Computed values

compound  space group  functional  electrons per atom (filled shells, Zn 3d)  band centre from the valence band top (filled shells, Zn 3d) [eV]  electrons per atom (filled shells, Pt 5d)  band centre from the valence band top (filled shells, Pt 5d) [eV]  electrons per atom (filled shells, O 2p)  band centre from the valence band top (filled shells, O 2p) [eV]
rhombohedral PtZnSr3O6  R-3c, No. 167  r²SCAN  10  -5.28  7.6  -3.76  5.2  -2.70